Calculated properties

Mg₃CdI₈, two-dimensional structure; GGA-PBE (remark: doubtful: the cell and its end members may not have kept one structure); mixing enthalpy ΔH_mix with respect to CdI₂ and MgI₂ in the same 2D structure: 2.573 meV/atom
cubic AuIn₂ (Fm3̄m), (110) surface, 4.6 Å thick film; GGA-PBE; calculated energy band gap: 0.00 eV [measured: bulk AuIn2 (Fm-3m): band gap 0 eV (a metal, no gap)]
trigonal CdHgSeTe (P3m1); GGA-PBE; volume: 33.4 Å³ per atom
monoclinic W₂MoS₅Te (Cm), two-dimensional structure, 1-layer; GGA-PBE (remark: doubtful); directionally averaged hole effective mass (harmonic mean): 0.528 m₀